Calculated properties

| Crystal | Case | Theory | q$_{Bader}$ of the reacting W atom at the transition state [e] | q$_{Bader}$ of the reacting C atom at the transition state [e] | q$_{Bader}$ of the reacting H atom at the transition state [e] |
|---|---|---|---|---|---|
| clean W(110) | reaction EtSH → C2H5S* + H* (by C-H scission; EtSH = ethanethiol), supercell area of 1.13 nm² | r2SCAN+rVV10 | 0.26 | -0.21 | -0.16 |